We ran r2SCAN meta-GGA on Sr5Sn4 (C2/m) and found that its DOS at the Fermi level (SOC included) is 0.28 per eV per atom.
We ran r2SCAN meta-GGA on MnPd14Sb (P4/mmm) and found that its DOS at the Fermi level (SOC included) is 0.99 per eV per atom.
We ran r2SCAN meta-GGA on LaScPt<sub>2</sub>Cu (I-4m2) and found that its DOS at the Fermi level (SOC included) is 0.48 per eV per atom and its atomisation energy per atom including spin-orbit effects is 5.36 eV/atom.
When AcAl<sub>2</sub> (P6/mmm) is calculated with r2SCAN meta-GGA, the DOS at the Fermi level (SOC included) is 0.54 per eV per atom.
We ran r2SCAN meta-GGA on BaLaAu<sub>3</sub> (Cmcm) and found that its DOS at the Fermi level (SOC included) is 0.52 per eV per atom.
When SrPt<sub>2</sub>Bi<sub>2</sub> (P2<sub>1</sub>/m) is calculated with r2SCAN+rVV10, the DOS at the Fermi level (SOC included) is 0.42 per eV per atom.
When ZrIrGa (P-62m) is calculated with r2SCAN meta-GGA, the DOS at the Fermi level (SOC included) is 0.48 per eV per atom.
We ran r2SCAN meta-GGA on Zr2Ta3Rh (P63/mmc) and found that its DOS at the Fermi level (SOC included) is 0.60 per eV per atom and its atomisation energy per atom including spin-orbit effects is 6.80 eV/atom.
We ran r2SCAN+rVV10 on Rb<sub>4</sub>TeI<sub>7</sub> (C2/m) and found that its DOS at the Fermi level (SOC included) is 0.20 per eV per atom.
When CaLa<sub>5</sub>Te<sub>6</sub> (C2/m) is calculated with r2SCAN+rVV10, the DOS at the Fermi level (SOC included) is 0.54 per eV per atom.
We ran r2SCAN meta-GGA on MnNi<sub>3</sub>Pt<sub>12</sub> (P4/mmm) and found that its DOS at the Fermi level (SOC included) is 1.19 per eV per atom and its atomisation energy per atom including spin-orbit effects is 5.09 eV/atom.
When Ba<sub>2</sub>Cu<sub>4</sub>SnSb<sub>3</sub> (P-4m2) is calculated with r2SCAN meta-GGA, the DOS at the Fermi level (SOC included) is 0.30 per eV per atom.
We ran r2SCAN meta-GGA on Ta<sub>5</sub>Mn<sub>3</sub> (P4/mmm) and found that its DOS at the Fermi level (SOC included) is 0.30 per eV per atom and its atomisation energy per atom including spin-orbit effects is 6.01 eV/atom.
We ran r2SCAN meta-GGA on CuAu<sub>3</sub>Zn<sub>8</sub> (Fmmm) and found that its DOS at the Fermi level (SOC included) is 0.31 per eV per atom.
We ran r2SCAN meta-GGA on Ta<sub>2</sub>NbMoB<sub>4</sub> (Amm2) and found that its DOS at the Fermi level (SOC included) is 0.29 per eV per atom.
When La<sub>5</sub>Al<sub>2</sub>Sn<sub>5</sub> (C2/m) is calculated with r2SCAN meta-GGA, the DOS at the Fermi level (SOC included) is 0.44 per eV per atom.